Simulation summary

Task: estimate the RPBE//rev-vdW-DF2 result for an adsorbed C₂H₅ layer on ZrAl₃(110) (D0₂₃ structure, Al-terminated) (supercell area of 1.47 nm²) (remark: not checked against measurements; the surface itself rearranges).
Answer: mean reaction energy per adsorbate for forming the adlayer from CH₄(g) and H₂(g), at 8.2 nm⁻² 2.28 eV

Task: estimate the RPBE//rev-vdW-DF2 result for an adlayer of N(CH3)2 on Al/Cu-terminated η2-CuAl(001) (axes b < c < a) (1.23 nm² cell) (remark: not checked against measurements).
Answer: average formation energy ΔE_form per adsorbed species at 0.8 adsorbates/nm², with gaseous CH₄, NH₃ and H₂ as references 1.76 eV, average formation energy ΔE_form per adsorbed species at 1.6 adsorbates/nm², with gaseous CH₄, NH₃ and H₂ as references 1.73 eV and average formation energy ΔE_form per adsorbed species at 5.7 adsorbates/nm², with gaseous CH₄, NH₃ and H₂ as references 2.74 eV

Task: estimate the RPBE//rev-vdW-DF2 result for an adlayer of CHC on Ir(100) (1.19 nm² cell).
Answer: mean reaction energy per adsorbate for forming the adlayer from CH₄(g) and H₂(g), at 0.8 nm⁻² 2.34 eV, mean reaction energy per adsorbate for forming the adlayer from CH₄(g) and H₂(g), at 3.4 nm⁻² 2.37 eV, mean reaction energy per adsorbate for forming the adlayer from CH₄(g) and H₂(g), at 5.0 nm⁻² 2.51 eV, mean reaction energy per adsorbate for forming the adlayer from CH₄(g) and H₂(g), at 6.7 nm⁻² 2.70 eV, mean reaction energy per adsorbate for forming the adlayer from CH₄(g) and H₂(g), at 7.6 nm⁻² 3.00 eV and mean reaction energy per adsorbate for forming the adlayer from CH₄(g) and H₂(g), at 8.4 nm⁻² 3.30 eV

Task: estimate the RPBE//rev-vdW-DF2 result for an adlayer of Me-amd on Al/Cu-terminated θ-CuAl2(101) (1.41 nm² cell, Me-amd: N,N'-dimethylacetamidinate) (remark: not checked against measurements).
Answer: average formation energy ΔE_form per adsorbed species at 0.7 adsorbates/nm², with gaseous CH₄, NH₃ and H₂ as references 4.65 eV, average formation energy ΔE_form per adsorbed species at 1.4 adsorbates/nm², with gaseous CH₄, NH₃ and H₂ as references 4.73 eV and average formation energy ΔE_form per adsorbed species at 4.3 adsorbates/nm², with gaseous CH₄, NH₃ and H₂ as references 6.19 eV

Task: estimate the r2SCAN+rVV10//rev-vdW-DF2 result for an adlayer of SiH on Rh(100) (1.16 nm² cell).
Answer: mean reaction energy per adsorbate for forming the adlayer from SiH₄(g) and H₂(g), at 0.9 nm⁻² -2.79 eV, mean reaction energy per adsorbate for forming the adlayer from SiH₄(g) and H₂(g), at 5.2 nm⁻² -2.89 eV, mean reaction energy per adsorbate for forming the adlayer from SiH₄(g) and H₂(g), at 7.7 nm⁻² -2.86 eV, mean reaction energy per adsorbate for forming the adlayer from SiH₄(g) and H₂(g), at 10.3 nm⁻² -2.68 eV, mean reaction energy per adsorbate for forming the adlayer from SiH₄(g) and H₂(g), at 12.0 nm⁻² -2.48 eV and mean reaction energy per adsorbate for forming the adlayer from SiH₄(g) and H₂(g), at 13.8 nm⁻² -2.25 eV